First-principles data

1. cubic SrTiO$_3$, Co-for-Ti substitution: HSE06 displacement of the Co atom from the lattice site (charge +3) 0.24 Å